Simulation summary

When B on Ga's site next to B on Ga's site in wurtzite GaN in P63mc (charge +1, C1 symmetry, local vibrational mode: the 4th highest of 13 found about its light atoms) is calculated with DFT-r2SCAN (remark: further local modes may be missing), the mode frequency (harmonic) is 800 cm-1 and the harmonic LVM frequency with the defect's B pair as ¹⁰B–¹⁰B instead of ¹¹B–¹¹B is 826 cm-1. We ran r²SCAN+rVV10 on the band of the O-H stretch of OH bonded to B and Hf (mixed with the O-H stretch of weakly hydrogen-bonded OH bonded to Si; one mode per cell) at the reacting site after the step B-O-H* + HfCl4 → B-O-HfCl3* + HCl (earlier: BCl3 binds at O-H and loses Cl as HCl, then H2O replaces the grafted group's Cl with OH, releasing HCl (twice)) on (101)-oriented alpha-cristobalite SiO2 with 4.9 Q3 Si-OH surface sites per nm² (1.6 nm² cell) (remark: such values missed their lab check in r2SCAN+rVV10; the product may have lower forms) and found that its harmonic normal-mode frequency is 3767 cm-1 and its ω_harm (D in place of H) is 2744 cm-1. When nitrogen substituting for selenium (N_Se) in 2H-WSe2 in P6_3/mmc, No. 194 (2H polytype, at the measured lattice, charge -1, C3v symmetry, local vibrational mode: the 2nd highest of 3, mainly a stretch of W-N, degenerate) is calculated with RPBE, the mode frequency (harmonic) is 551 cm-1. When the band of the rock of CH3 bonded to N (the 2nd highest in wavenumber of 3 such; one mode per cell) at the reacting site after the step SiMe3(NMe2) → SiMe3* + NMe2* on pristine (010) face of beta-Ga2O3 (1.4 nm² cell) is calculated with r²SCAN+rVV10 (remark: such values missed their lab check in r2SCAN+rVV10; the product may have lower forms), the harmonic normal-mode frequency is 1190 cm-1 and the ω_harm (D in place of H) is 968 cm-1.